Hf$_{2}$S$_{3}$Se (Pm) by HISS+SOC → calculated energy gap 1.8 eV
Sr-Cu compound Sr$_{2}$Cu (I4/mcm), (101) face, 5.1 Å film by HSEsol → calculated energy gap 0.0 eV
tungsten manganese silicide WMn$_{2}$Si (Cmmm) by DFT-PBEsol → calculated energy gap 0.0 eV
cobalt molybdenum arsenide CoMoAs$_{2}$ (P6$_{3}$/mmc), (10-10) face, 14.8 Å film by DFT-HSE06 → calculated energy gap 0.0 eV
zirconium gallium carbide Zr$_{2}$GaC (R-3m), (11-20) face, 6.6 Å film by DFT-r2SCAN → calculated energy gap 0.0 eV
Ti-V-Ir compound TiV$_{2}$Ir (Ama2) by DFT-HSE06 → calculated energy gap 0.0 eV
Mg-Ti-Rh compound Mg$_{3}$TiRh$_{4}$ (R-3m), (10-10) face, 6.3 Å film by DFT-r2SCAN → calculated energy gap 0.0 eV
mercury zinc cadmium sulfide HgZn$_{2}$CdS$_{4}$ (Pm) by r2SCANh → calculated energy gap 1.9 eV
ZrSe2Cl2 (C2/m), sheet, 1 layer by rev-vdW-DF2 → calculated energy gap 1.5 eV
Ca2MoN3 (P-1) by DFT-HSE06 → calculated energy gap 1.9 eV
La$_{5}$PAs$_{4}$ (Immm) by HISS → calculated energy gap 0.2 eV
magnesium lead tin selenide MgPbSnSe$_{3}$ (P3m1), (11-20) face, 6.2 Å film by DFT (LDA) → calculated energy gap 0.4 eV